Calculated properties

According to vdW-DF3-opt2, AuIF$_{6}$ (space group Immm, #71) has a computed band gap E$_{g}$ of 0.51 eV. According to PBEsol, BaLi$_{4}$Sb$_{2}$ (space group R$\bar{3}$m, #166) (+2.25% shear strain between [0001] and [11-20]) has a median of the optical transition energies of 2.971 eV, an E$_{strain}$ of 0.683 meV/atom and a shearing stress (τ) of 0.411 GPa. At the rMGGAC level, BeHg$_{3}$S$_{4}$ (space group P$\bar{4}$3m, #215) (at 0.5 GPa) shows a strong-absorption edge at α = 10 × 10⁴ cm⁻¹ of 2.917 eV, a reflectance R at λ = 589 nm of 21.75 %, a real part of the complex refractive index at 589 nm of 2.724, an optical constant k at λ = 589 nm of 0.237, a real part of the complex refractive index at 193 nm of 2.220 and an optical constant k at λ = 193 nm of 1.388. According to vdW-DF3-opt2, LaBi3Mo4N12 (space group C2) has an electron effective mass m* of 1.07 m_0. At the r²SCAN level, WAlS$_{4}$ (space group C2/m, #12) shows a mean distance between the sulfur site and the 3 closest atoms of 2.441 Å. According to HSE06, Zn3Sn3S4Se2 (space group C2/m) has a computed band gap E$_{g}$ of 0.00 eV. According to HSE06+D3(BJ), Ti$_{3}$Se$_{4}$Te$_{2}$ (space group P$\bar{6}$m2, #187) (on the lattice of Mo3Se4Te2) has a computed band gap E$_{g}$ of 0.00 eV. At the vdW-DF2 level, Pb$_{7}$Se$_{3}$Te$_{4}$ (space group R$\bar{3}$m, #166) (remark: doubtful) shows a harmonic average of the effective mass of holes over crystal directions of 0.129 m_0. At the HSE06+D3(BJ) level, In$_{2}$GaSe$_{2}$S (space group P3m1, #156) shows a computed min. direct gap of 1.371 eV and a harmonic average of the effective mass of holes over crystal directions of 0.320 m_0. At the PBEsol level, RhIrNi$_{2}$Al$_{4}$ (space group Pmm2, #25) shows a volume per atom of 12.6 Å3/atom. At the SevenNet-l3i5+D3(BJ) (machine-learned potential) level, ZrSe2O6 (space group P-3m1) shows a heat of formation of -1.63 eV/atom. In experiments on ZrSe2O6 (phase not stated), the formation enthalpy is -1.8535 eV/atom (298.15 K, HF solution calorimetry). According to r2SCAN-L, ordered ScCuGe$_{0.5}$Si$_{0.5}$Sb (space group P$\bar{4}$m2, #115) has a volume per atom of 18.6 Å3/atom.